Simulation summary

single I-for-Si substitution 0.6 Å under the mixed Co–Si termination of CoSi(100), off-site relaxation of I
functional: rev-vdW-DF2
remark: this method missed its lab check on pure metals
seg. energy (ref. like site at depth 4.4 Å, negative favors this site): -4.81 eV